First-principles data

According to r2SCAN+D3(BJ), As₅P₃ (P1) (P1 ordering, 58% unlike pairs) has a calculated density of 4.423 g/cm3, a mean NN distance of 2.315 Å, a lattice constant a of 5.731 Å, a lattice constant b of 5.772 Å and a lattice parameter c of 5.773 Å.